DFT results

PBE+D3(BJ) predicts that a Sb substitutional on Ge in ordered Ca<sub>3</sub>Sn<sub>0.5</sub>Ge<sub>0.5</sub>O [Fm-3m] (1 in 4) (remark: doubtful) has a total spin magnetic moment of the cell of 0.207 Bohr magnetons and a max. atomic spin moment m<sub>s</sub> of 0.005 Bohr magnetons.
LDA gives an As substitutional on S in Zr<sub>3</sub>S<sub>2</sub>Se<sub>4</sub> [P-3m1] (1 in 8) (remark: doubtful) a total spin magnetic moment of the cell of 0.002 Bohr magnetons and a max. atomic spin moment m<sub>s</sub> of 0.000 Bohr magnetons.
PBE gives a neutral Ba vacancy (site 2 of 2) in Ba3HfTi2O9 [Pmm2] (30-atom cell) (remark: doubtful: the moment doesn't fit the electron count, so bands are partly filled on this k-mesh) a total spin magnetic moment of the cell of 1.847 Bohr magnetons and a max. atomic spin moment m<sub>s</sub> of 0.300 Bohr magnetons.
mBJ gives a Re substitutional on Os in strontium calcium osmium hydride SrCaOsH<sub>6</sub> [F-43m] (1 in 4) a total spin magnetic moment of the cell of 1 Bohr magnetons and a max. atomic spin moment m<sub>s</sub> of 0.891 Bohr magnetons.